Calculated properties

## BaIr (P63/mmc, hexagonal), (11-20) face, 10.9 Å thick
DFT-HSE06 results
calculated energy band gap: 0.0 eV

## RuIn3 (P42/mnm, tetragonal), (1 0 0) face, 7.0 Å thick
DFT-r2SCAN results
calculated energy band gap: 0.0 eV

## AuBiOS (Cmme, orthorhombic)
DFT-r2SCAN results
calculated energy band gap: 0.0 eV

## MgZn2-type YRu2, (10-10) face, 4.5 Å thick
DFT-HSE06 results
calculated energy band gap: 0.0 eV
experiment: bulk YRu2 (C14, P63/mmc): band gap 0 eV (a metal, no gap)

## Ag5Sn (R32, rhombohedral)
HISS+SOC results
calculated energy band gap: 0.0 eV

## YZr2N3 (I4/mmm, tetragonal), (0 0 1) face, 13.9 Å thick
DFT-HSE06 results
calculated energy band gap: 0.0 eV

## Rh8Cu (I4/mmm, tetragonal), (1 0 0) face, 8.0 Å thick
HSEsol results
calculated energy band gap: 0.0 eV

## CaCu2Zn2 (I4/mmm, tetragonal), (1 0 0) face, 4.1 Å thick
DFT-r2SCAN results
calculated energy band gap: 0.0 eV

## Pd2Ni2AgIn5 (P3m1, trigonal)
DFT-HSE06 results
calculated energy band gap: 0.0 eV

## In2AlAs3 (Imm2, orthorhombic), (0 1 0) face, 18.9 Å thick
DFT (LDA) results
calculated energy band gap: 0.6 eV

## Pd2Cu7AlSn2 (Imm2, orthorhombic)
DFT-HSE06 results
calculated energy band gap: 0.0 eV

## RbMo3Se3 (P63/m, hexagonal), (0001) face, 4.5 Å thick
DFT (LDA) results
remark: doubtful: the gap is so narrow that the bands may be crossed or inverted
calculated energy band gap: 0.1 eV